First-principles data

Compound	Space group	Case	Method	Remark	Result
La2ScAlO6	P21/c	scandium-site strontium, 1 in 4	DFT (PBEsol)	doubtful	net spin moment of the cell 0.475 μB; largest spin moment on one atom 0.061 μB
PbGe2Br6	-	neutral missing bromine atom (next to 2 Ge and 1 Pb) in a sheet, 27-atom cell	DFT (LDA)	doubtful	net spin moment of the cell 0.492 μB; largest spin moment on one atom 0.052 μB
Na2PbMnBr6	R3	neutral antisite lead on the bromine sublattice (site 2 of 2), 30-atom cell	r2SCAN+rVV10	-	net spin moment of the cell 16 μB; largest spin moment on one atom 4.598 μB
Ba3NiO4	R-3c	nickel-site copper, 1 in 4	AK13	-	net spin moment of the cell 7.001 μB; largest spin moment on one atom 1.406 μB
Li2TlI3	P-4m2	thallium-site mercury, 1 in 4	DFT (r2SCAN)	doubtful	net spin moment of the cell 0.333 μB; largest spin moment on one atom 0.084 μB
CrIr3	Pm-3m	Ru substituting for Cr, 1 in 8	DFT (r2SCAN)	doubtful	net spin moment of the cell 11.3 μB
HfVO4	C2/m	S substituting for O (site 1 of 4), 1 in 24	DFT (PBEsol)	-	net spin moment of the cell 6 μB; largest spin moment on one atom 0.780 μB
SrFe2OSe2	Pmmn	strontium-site sodium, 1 in 4	B3LYP	not the ground state	net spin moment of the cell 33 μB; largest spin moment on one atom 3.579 μB
Zn3S2Se	Cmc21	In substituting for Zn (site 3 of 3), 16.7% In	DFT (r2SCAN)	doubtful: the moment doesn't fit the electron count, so bands are partly filled on this k-mesh	net spin moment of the cell 0.861 μB; largest spin moment on one atom 0.229 μB
Fr2PdBr6	Fm-3m	neutral Fr vacancy, 36-atom cell	hybrid DFT (HSE06)	doubtful	net spin moment of the cell 1 μB
ordered InP0.75Sb0.25	P1	indium-site lead (site 1 of 8), 1 in 16	DFT (LDA)	doubtful	net spin moment of the cell 0.002 μB; largest spin moment on one atom 0.000 μB
Bi3SbSTe5	Cm	neutral Bi-on-Te antisite (site 2 of 5), 30-atom cell	HISS	doubtful	net spin moment of the cell 0.500 μB; largest spin moment on one atom 0.145 μB
Cd2Zn4S3Te3	P3m1	cadmium-site antimony (next to 3 S and 1 Te), 1 in 8	DFT (r2SCAN)	-	net spin moment of the cell 1 μB; largest spin moment on one atom 0.342 μB
CaCr2Se4	P2/m	neutral Se vacancy (3-fold site), 28-atom cell	DFT (LDA)	doubtful: the moment doesn't fit the electron count, so bands are partly filled on this k-mesh	net spin moment of the cell 25.64 μB; largest spin moment on one atom 3.635 μB
BaGa2SiSe6	P1	neutral missing gallium atom (site 2 of 2), 30-atom cell	PBEsol+SOC	-	net spin moment of the cell 0.990 μB; largest spin moment on one atom 0.294 μB; largest orbital moment on one atom, in size 0.016 μB
tausonite (SrTiO3)	-	titanium-site cobalt, 1 in 8	LAK	-	net spin moment of the cell 5 μB; largest spin moment on one atom 3.294 μB
K6Fe2O5	Cm	oxygen-site hydrogen (site 2 of 3), 1 in 10	DFT (r2SCAN)	-	net spin moment of the cell 1 μB; largest spin moment on one atom 3.308 μB
L10 PtMn	-	platinum-site tin, 1 in 16	hybrid DFT (HSE06)	-	net spin moment of the cell 0.000 μB
1T-PtS2	-	sulfur-site antimony, 1 in 18	HSE06+D3(BJ)	doubtful	net spin moment of the cell 0.000 μB; largest spin moment on one atom 0.000 μB
BaAl2O4	Ama2	neutral missing aluminum atom, 42-atom cell	DFT (r2SCAN)	-	net spin moment of the cell 3 μB; largest spin moment on one atom 0.663 μB
YCuO3	Pnma	yttrium-site hafnium, 1 in 8	r2SCAN+D3(BJ)-ATM	doubtful: the moment doesn't fit the electron count, so bands are partly filled on this k-mesh	net spin moment of the cell 0.860 μB; largest spin moment on one atom 0.089 μB
ScAsO3	R3m	arsenic-site silicon, 1 in 7	DFT (r2SCAN)	-	net spin moment of the cell 1 μB; largest spin moment on one atom 0.291 μB
Rb5NaO2Te	P4/mmm	neutral missing tellurium atom, 36-atom cell	r2SCAN+D4	-	net spin moment of the cell 0.000 μB; largest spin moment on one atom 0.008 μB
zinc blende ZnS	-	zinc-site rhenium, 25% Re	DFT (r2SCAN)	doubtful: the moment doesn't fit the electron count, so bands are partly filled on this k-mesh	net spin moment of the cell 0.800 μB; largest spin moment on one atom 0.489 μB